* an extra Ba atom in amorphous SiO2, mean over cells' lowest sites: r2SCAN (remark: not checked against measurements; a learned potential made the glass; a charge between them is left out, as it didn't stay on the guest) (0/+2) thermodynamic transition level above the valence band edge 4.21 eV
* GaN, Sr(Ga), net spin 2 μB at charge +1 and 1 μB at charge 0: HISS (remark: this method missed its lab check) (0/+1) thermodynamic transition level above the valence band edge 0.65 eV, donor ionization energy (0/+1) 3.41 eV
* Ge4Se3S (P-1), C(Ge), an ordered alloy, on the 2i site with 3 Se neighbours at a mean 2.55 Å: G₀W₀@r2SCAN + r2SCAN+rVV10 relaxation energies (remark: a charge may not be stable; not converged with the cell's size; not checked against measurements) (+1/+2) thermodynamic transition level above the valence band edge 0.31 eV
* substitutional O at an inner N site in a freestanding MoSi2N4 monolayer: HSE06 (remark: depends on the cell's size; the carrier is lower when delocalised; such values missed their lab check) acceptor ionization energy (-1/0) 2.69 eV, (-1/0) thermodynamic transition level below the conduction band edge -0.41 eV, Fermi-level position of the 0/-1 charge-state transition, with the vacuum level as zero -3.10 eV
* cubic SrTiO3 (Pm-3m), interstitial As: DD-RSH-CAM (remark: a lower state may be missing; this method missed its lab check) (-1/+3) thermodynamic transition level above the valence band edge 3.69 eV, (-1/+3) thermodynamic transition level below the conduction band edge 0.58 eV
* monoclinic ZrO2 (P2_1/c), Cu(Zr): DD-RSH-CAM (remark: less sure for a partly filled d or f shell; this method missed its lab check) (0/+1) thermodynamic transition level above the valence band edge 1.92 eV, donor ionization energy (0/+1) 4.37 eV, (-2/0) thermodynamic transition level above the valence band edge 1.97 eV, (-2/0) thermodynamic transition level below the conduction band edge 4.32 eV, (-3/-2) thermodynamic transition level above the valence band edge 5.59 eV, (-3/-2) thermodynamic transition level below the conduction band edge 0.70 eV
* fluorine adatom on free-standing single-layer 1T-HfS2: dielectric-dependent range-separated hybrid r2SCAN (remark: a shallow level, mostly set by the cell's size; depends on the cell's size; one charge is never the lowest in HSE06 (negative U); such values missed their lab check) acceptor ionization energy (-1/0) 0.67 eV, (-1/0) thermodynamic transition level below the conduction band edge 2.38 eV, Fermi-level position of the 0/-1 charge-state transition, with the vacuum level as zero -6.82 eV
* vacancy of W beside O on Se's site in free-standing monolayer 2H-WSe2: dielectric-dependent range-separated hybrid r2SCAN (remark: such values missed their lab check) (-2/-1) thermodynamic transition level above the valence band edge 2.29 eV, (-2/-1) thermodynamic transition level below the conduction band edge 0.29 eV, Fermi-level position of the -1/-2 charge-state transition, with the vacuum level as zero -3.48 eV
* nitrogen substituting for oxygen in amorphous indium gallium zinc oxide (In:Ga:Zn = 3:2:1), at an O site originally bonded to Ga at 1.84 Å, In at 2.08 Å, In at 2.11 Å: HSE06 (remark: a learned potential made the glass; not checked against measurements, and a related check on crystals missed; one site in one model) (-1/+1) thermodynamic transition level above the valence band edge 2.10 eV
* HfZrO4 (Cmmm), Au(Zr): r2SCAN with HSE06 band edges (remark: spin-orbit coupling matters here, and is left out; less sure for a partly filled d or f shell; the host's gap may be too narrow) (-2/-1) thermodynamic transition level above the valence band edge 2.79 eV, (-2/-1) thermodynamic transition level below the conduction band edge 2.50 eV, (-3/-2) thermodynamic transition level above the valence band edge 3.28 eV, (-3/-2) thermodynamic transition level below the conduction band edge 2.02 eV
* H_ad–Mn_W complex, free-standing 2H-phase WS2 single layer: HSE06 (remark: such values missed their lab check) (0/+1) thermodynamic transition level above the valence band edge 0.56 eV, donor ionization energy (0/+1) 1.80 eV, Fermi-level position of the +1/0 charge-state transition, with the vacuum level as zero -5.55 eV, acceptor ionization energy (-1/0) 1.57 eV, (-1/0) thermodynamic transition level below the conduction band edge 0.79 eV, Fermi-level position of the 0/-1 charge-state transition, with the vacuum level as zero -4.54 eV
* GaP, C(Ga): G₀W₀@r2SCAN + r2SCAN relaxation energies (remark: not converged with the cell's size; a charge may not be stable; not checked against measurements) (-2/-1) thermodynamic transition level above the valence band edge 2.41 eV
* α-Si3N4 (P31c), Ga on Si's site, on the 6c site with 4 N neighbours at a mean 1.73 Å: DD-RSH-CAM (remark: a lower state may be missing; this method missed its lab check) acceptor ionization energy (-1/0) 1.45 eV, (-1/0) thermodynamic transition level below the conduction band edge 5.80 eV
* rhombohedral LiNbO3 (R3c), Mo(i): HSE06 (remark: a lower state may be missing; less sure for a partly filled d or f shell; the host's gap is unsure; the guest may have taken a host atom's site; this method missed its lab check) (+3/+4) thermodynamic transition level above the valence band edge 3.16 eV, (+3/+4) thermodynamic transition level below the conduction band edge 2.07 eV, (+2/+3) thermodynamic transition level above the valence band edge 4.09 eV, (+2/+3) thermodynamic transition level below the conduction band edge 1.14 eV
* alpha-As2Se3, F(i): HSE06 (remark: a lower state may be missing; this method missed its lab check) (-1/+1) thermodynamic transition level above the valence band edge 0.74 eV, (-1/+1) thermodynamic transition level below the conduction band edge 1.32 eV
* 4H-SiC, V(C)–P(C) center, in its lowest form at each charge: DD-r2SCAN (remark: its two charges lie on unlike sites or axes; not checked against measurements) (+1/+2) thermodynamic transition level above the valence band edge 1.20 eV, ∂(ε(+2/+1) − E_VBM)/∂P -5 meV/GPa, pressure derivative of the (+2/+1) level depth below the conduction-band minimum 8 meV/GPa
* monoclinic HfO2 (P2_1/c), Ti(i): r2SCAN with HSE06 band edges (remark: a lower state may be missing; less sure for a partly filled d or f shell; an unsure finite-size correction; the host's gap may be too narrow) (+3/+4) thermodynamic transition level above the valence band edge 2.29 eV, (+3/+4) thermodynamic transition level below the conduction band edge 3.40 eV, (+2/+3) thermodynamic transition level above the valence band edge 3.12 eV, (+2/+3) thermodynamic transition level below the conduction band edge 2.57 eV
* magnesium atom replacing molybdenum in a free-standing 2H-MoS2 monolayer: rev-vdW-DF2 (remark: such values missed their lab check) (-2/-1) thermodynamic transition level above the valence band edge 1.86 eV, (-2/-1) thermodynamic transition level below the conduction band edge -0.13 eV, Fermi-level position of the -1/-2 charge-state transition, with the vacuum level as zero -4.30 eV
* ZnO, Ni(Zn), in its lowest form at each charge: DD-r2SCAN (remark: not checked against measurements) (0/+1) thermodynamic transition level above the valence band edge 1.28 eV, ∂(ε(+1/0) − E_VBM)/∂P -2 meV/GPa, pressure derivative of the (+1/0) level depth below the conduction-band minimum 17 meV/GPa; vs experiment: ZnO (P63mc): defect level below the conduction band 0.036 eV (single crystal, for Ni, donor, Ni 7.0e17 cm-3, Hall effect vs temperature)
* MgO, Zr(Mg): G₀W₀@r2SCAN + r2SCAN relaxation energies (remark: less sure for a partly filled d or f shell; the host's gap may be too narrow; not converged with the cell's size; not checked against measurements) (+1/+2) thermodynamic transition level above the valence band edge 5.56 eV
* zinc-blende GaAs (F-43m), Mo on Ga's site: DD-RSH-CAM (remark: spin-orbit coupling matters here, and is left out; less sure for a partly filled d or f shell) (0/+1) thermodynamic transition level above the valence band edge 0.88 eV, donor ionization energy (0/+1) 0.69 eV, acceptor ionization energy (-1/0) 1.26 eV, (-1/0) thermodynamic transition level below the conduction band edge 0.31 eV; vs experiment: GaAs (F-43m): defect level below the conduction band 0.806 eV (for Mo, acceptor, substitutional, Ga site uncertain, luminescence)
* Zn substitutional at the Sn site of freestanding single-layer 1T-SnS2: rev-vdW-DF2 (remark: such values missed their lab check) (-2/0) thermodynamic transition level above the valence band edge 1.49 eV, (-2/0) thermodynamic transition level below the conduction band edge 0.00 eV, Fermi-level position of the 0/-2 charge-state transition, with the vacuum level as zero -5.46 eV
* single C-for-Cl substitution in a free-standing monolayer of beta-ZrNCl: rev-vdW-DF2 (remark: such values missed their lab check) acceptor ionization energy (-1/0) 1.99 eV, (-1/0) thermodynamic transition level below the conduction band edge -0.08 eV, Fermi-level position of the 0/-1 charge-state transition, with the vacuum level as zero -4.89 eV, (-2/-1) thermodynamic transition level above the valence band edge 3.03 eV, (-2/-1) thermodynamic transition level below the conduction band edge -1.12 eV, Fermi-level position of the -1/-2 charge-state transition, with the vacuum level as zero -3.84 eV
* orthorhombic YF3 (Pnma), Sn on Y's site: DD-RSH-CAM (remark: the carriers may be the host's own; a charge may not be stable; the host's gap may be too wide; this method missed its lab check) (-2/-1) thermodynamic transition level above the valence band edge 11.36 eV, (-2/-1) thermodynamic transition level below the conduction band edge 2.20 eV, (-3/-2) thermodynamic transition level above the valence band edge 11.92 eV, (-3/-2) thermodynamic transition level below the conduction band edge 1.65 eV